Computed values

GeH in P6₃mc / r²SCAN+D4 / cell volume per atom: 17 A^3/atom
LiSrBiTe in P4/nmm / r²SCAN+rVV10 / magnetization M: 0.0 Bohr magnetons per atom
MgPt₅P in P4/mmm / phonons alone in r²SCAN, at 300 K / electronic mean free path ℓ at T = 300 K calculated with r²SCAN: 12.9 nm
Pt₆HgIn₅ in P-62m / r²SCAN+rVV10, from the Fermi surface / average plasma frequency: 6.27 eV
NaAgBr2 in R-3m / r2SCAN / computed bandgap energy: 2.8 eV
K₂Cu₂SnTe₄ in Fmm2 / HSE06 / computed minimum vertical gap between the valence and conduction bands: 0.85 eV
Be₂VO₃F₃ in C2 / r2SCAN / electronic part of the relative permittivity (ε_el): 2.59 / lowest optical phonon frequency at Γ: 34 1/cm / highest zone-centre phonon wavenumber with the longitudinal-optical (LO) correction: 1104 1/cm
CuAlSi₂As₄ in I-4 / HSE06 / cell volume per atom: 21 A^3/atom